Computed values

| Formula | Symmetry | Case | experiment | Method | Result |
|---|---|---|---|---|---|
| clinopyroxene ZnSiO3 | C2/c | - | - | HSE | calculated Eg 5.55 eV |
| (SF6)(F2) | C2/c | (100) surface | - | r2SCAN+rVV10 | E_surf 0.11 J m⁻² |
| Mg3Ta4O12F2 | P21/c | (001) surface | - | r²SCAN | E_surf 1.05 J m⁻² |
| YBi2Mn3O11 | Pn-3 | (100) surface | - | r²SCAN | E_surf 1.02 J m⁻² |
| Sc2ZrGa | P-3m1 | - | - | r²SCAN | average volume per atom 21.1 Å^3/atom |
| lithium aluminium oxide (LiAlO2) | I-42d | substitutional magnesium impurity at the lithium site | - | the study of a defect in HSE06 (with r2SCAN's lattice and size correction) | HSE06 donor transition level of the dopant below the conduction-band minimum 0.13 eV |
| Mn7VSi16O40 | P1 | - | - | r2SCAN+U | calculated density 4.09 g/cc |
| Y6TiV5O24 | I-4m2 | - | - | r2SCAN+U | ΔHf -3.19 eV per atom |
| Ho3Ga5 | Cmcm | (112) surface | - | r²SCAN | E_surf 1.30 J m⁻² |
| NaHf2N3 | P-3m1 | - | - | GGA-PBEsol | average volume per atom 12.4 Å^3/atom |
| chalcopyrite CuGaSe2 | I-42d | - | - | r2SCAN+rVV10 | magnetic moment 0.00 μ_B/atom |
| Zr2Ta3Hg2C4 | P-3m1 | (0001) surface | - | GGA-PBEsol | work function Φ 4.49 eV |
| Sb4B3N3 | P321 | - | - | r²SCAN | average volume per atom 22.5 Å^3/atom |
| CsHfAsSe | P2_1/m | - | - | r²SCAN | bulk modulus K 46 GPa |
| Sc5Ta2N8 | Cmcm | - | - | r²SCAN | ΔHf -1.88 eV per atom |
| Ba6NiBi2 | Amm2 | - | - | r²SCAN | maximum atomic magnetic moment μ_max 0.48 μ_B; volume magnetization μ0M 0.00 T; absolute spin polarisation at the Fermi level 0.00 %; energy advantage of parallel spin alignment over the best alternative arrangement -48 meV per magnetic atom |
| LaPd4B | P6/mmm | - | - | r²SCAN | bulk modulus K 142 GPa |
| Ca8Hf3GeO16 | P2_1/m | (101) surface | - | r²SCAN | E_surf 1.24 J m⁻² |
| YRu2 | P6_3/mmc | elements: metals | - | r²SCAN | minimum site-exchange energy of two unlike atoms 3.15 eV |
| SrSiO3 | Pm-3m | - | - | G0W0 with the Bethe-Salpeter equation (from r2SCAN) | lowest zero-momentum exciton energy EX (G0W0/BSE) 6.32 eV; calculated exciton binding energy included in the optical gap 0.30 eV |
| Ru2Ir3ZnAlSi3 | C2/m | - | - | r²SCAN | calculated density 12.31 g/cc; energy above the lowest-energy combination of other phases 96 meV/atom; E_coh per atom 5.89 eV per atom; density of states at the Fermi level 0.25 per eV per atom |
| BC2N | Cm | (110) surface | - | r²SCAN | E_surf 2.58 J m⁻² |
| ZnCo2F6 | P4_2/mnm | - | - | HSE | calculated Eg 4.82 eV |
| BaLaPd4Si4 | P4/mmm | - | - | r²SCAN | ΔHf -0.80 eV per atom |
| InGa2AlO6 | P2_1/m | ion: H, by: interstitial, directions: 1 | - | r2SCAN (on a learned potential's structures, which DFT didn't relax again where its forces were small, with any size correction from that potential's own relaxations) | diffusion barrier of interstitial hydrogen along the most favourable path 0.18 eV |
| HfSnO3 | P2_1/c | - | - | r²SCAN | G 48 GPa; Young's modulus E 115 GPa |
| omega-Zr | P6/mmm | - | density = 6.59 g/cm³ (ω); Zr (P63/mmc): cohesive energy = 6.33 eV per atom (sublimation energy) | r²SCAN | calculated density 6.55 g/cc; energy above the lowest-energy combination of other phases 0 meV/atom; E_coh per atom 5.69 eV per atom; density of states at the Fermi level 0.87 per eV per atom |
| MgB16N16 | P2/m | - | - | r²SCAN | calculated Eg 0.00 eV |
| Ti6N5 | P6_3/mcm | (10-12) surface | - | r²SCAN | E_surf 2.35 J m⁻² |
| CsScGaThTe2 | P3m1 | - | - | r²SCAN | calculated Eg 0.00 eV |
| ZrAs2O7 | P21/c | - | - | r²SCAN | ΔHf -2.04 eV per atom |
| K2PdAs2 | Cmcm | - | - | r2SCAN+rVV10 | ΔHf -0.43 eV per atom |